monoclinic lithium metavanadate in C2/c was studied in r2SCAN, where its electronic permittivity equals 3.66, its lowest optical vibration at Γ equals -36 cm⁻¹ and its highest vibration at Γ, with the longitudinal shift equals 1040 cm⁻¹.

Within r2SCAN, potassium lanthanum tungstate in I-4 is found to have an electronic permittivity of 3.56, a lowest optical vibration at Γ of 72 cm⁻¹ and a highest vibration at Γ, with the longitudinal shift of 935 cm⁻¹.

Within HSE06, on the structure from r2SCAN, Cu3 Ge1 Na6 O12 Ti2 in C2/m is found to have an electronic permittivity of 3.86.

Within B3LYP, O4 Sc2 Sn1 in Pnma is found to have an electronic permittivity of 5.16, a lowest optical vibration at Γ of -71 cm⁻¹ and a highest vibration at Γ, with the longitudinal shift of 674 cm⁻¹.

Within r2SCAN, Ba3SrSc2Ta2O12 in P42/mcm is found to have an electronic permittivity of 4.49, a lowest optical vibration at Γ of 54 cm⁻¹, a highest vibration at Γ, with the longitudinal shift of 830 cm⁻¹, a mean frequency of the polar vibrations of 126 cm⁻¹ and a least principal static permittivity of 44.3.

Within r2SCAN, Bi1 Li1 S2 in R-3m is found to have an electronic permittivity of 8.66, a lowest optical vibration at Γ of 56 cm⁻¹, a highest vibration at Γ, with the longitudinal shift of 332 cm⁻¹ and a mean frequency of the polar vibrations of 57 cm⁻¹.

Within HSE06, on the structure from r2SCAN+rVV10, Mg1 Mn1 S2 in Pmn2_1 is found to have an electronic permittivity of 4.22.

Au2 Lu1 S4 Sc1 in Pmc2_1 was studied in r2SCANh, where its electronic permittivity equals 7.12, its lowest optical vibration at Γ equals 38 cm⁻¹ and its highest vibration at Γ, with the longitudinal shift equals 401 cm⁻¹.